formula	symmetry	theory	formation energy from the elements [eV/atom]
ordered Rb0.5K0.5O2	No. 12	r2SCAN	-0.94
Ti5Pd6Al	No. 65	r2SCAN	-0.60
TlCaVBr6	No. 15	r²SCAN+U+rVV10	-1.41
Y2PtTe	No. 166	r²SCAN+rVV10	-1.41
Sr3Pd2Ga3	No. 63	r2SCAN	-0.63
Cs6OBr3	No. 167	r²SCAN+rVV10	-1.60
C10H12CdCl2CuN4O7	No. 2	r²SCAN+rVV10	-0.55
FeZn7	Fm-3m	r2SCAN	0.01
SrRh2GeSi	No. 129	r2SCAN	-0.83
Mg3Sn5	No. 123	r2SCAN	0.02
C16H19FO	No. 4	r²SCAN+rVV10	-0.19
LaPdGeSi2	No. 107	r2SCAN	-0.70
YFe2Ni	No. 166	r2SCAN	-0.09
RuIr2	No. 71	r2SCAN	-0.04
Sc2Mn3Ir	No. 194	r2SCAN	-0.45
K2Mn2US6	C2/m	r2SCAN	-1.38
Ca2MgAu9Zn2	No. 21	r2SCAN	-0.53
Sr2AlSbS5	No. 36	r2SCAN	-1.55
Ca2IrCu3Ga4	No. 115	r2SCAN	-0.43
CuPd2O4	No. 227	r²SCAN+U	-0.56
TiTaMo6	Amm2	r2SCAN	-0.12
BaMg4In8	I4/mmm	r2SCAN	-0.24
Sr4PtN	No. 15	r2SCAN	-0.59
Li3ZrV2Se6	C2/m	r2SCAN	-1.34
Sr2PtSi3	No. 69	r2SCAN	-0.82
lindgrenite (Cu3Mo2O8(OH)2)	-	r2SCAN	-1.44
Rb3Nd2AcS6	No. 12	r²SCAN+rVV10	-2.15
RbK2AuO2	No. 58	r2SCAN	-1.15
Hg(SeH)Br	No. 8	r²SCAN+rVV10	-0.24
K2Os(OH)6	P-1	r2SCAN	-1.24
Au4BiSb	No. 216	r2SCAN	0.08
SrMgSe2	No. 166	r²SCAN+rVV10	-1.87